{"formula": "interstitial H at the coincidence interface of B20 CoSi(001) with TiN(001)", "case": "one solute atom per 0.77 nm², matched at 4:9 surface cells, rotated by 0°, TiN strained by -2.4% and -2.4%", "xc": "DFT (r2SCAN)", "remark": "not checked against measurements; an idealized interface, with no sites tried inside the TiN; the host has moments that may be an artifact; the interface was relaxed in a higher electronic state", "free-surface segregation energy (interstitial, bulk CoSi reference, solute on the CoSi fracture face, negative = binding) [eV]": -1.29}
{"formula": "interstitial N at the coincidence interface of B20 CoSi(001) with Ru(0001)", "case": "one solute atom per 0.96 nm², matched at 5:15 surface cells, rotated by 11.6°, Ru strained by 2.5% and -1.4%", "xc": "DFT (r2SCAN)", "remark": "not checked against measurements; an idealized interface, with no sites tried inside the Ru; the host has moments that may be an artifact; the interface was relaxed in a higher electronic state; the conductor would break within itself first", "free-surface segregation energy from an interstitial site in bulk CoSi (negative if bound) (solute on the Ru fracture surface) [eV]": -4.18}